DFT results

formula & system & theory & remark & result \\
\hline
conversion of Zn(C$_{2}$H$_{5}$)* + H* to Zn* + C$_{2}$H$_{6}$* over the platinum (111) surface & - & harmonic transition-state theory on RPBE//rev-vdW-DF2 & - & log10 of the site-normalized forward rate constant in s⁻¹ at unit coverages, 200 °C 1.1; log10 of the site-normalized forward rate constant in s⁻¹ at unit coverages, 300 °C 3.1; log10 of the site-normalized forward rate constant in s⁻¹ at unit coverages, 400 °C 4.4; log10(k$_{rev}$/s⁻¹) at 300 °C, per site at unit coverages 3.2 \\
baddeleyite (zirconia) & O self-interstitial neighboring a Ti-for-Zr substitution (O$_\text{i}$–Ti$_\text{Zr}$), q = -1, S = 1/2, approximately C1 symmetry & PBEsol on HSE06 geometries & this charge is never the stable one & total spin population on the O atoms 1.03 electrons; total spin population on the Ti atoms 0.00 electrons; total spin population on the Zr atoms -0.03 electrons \\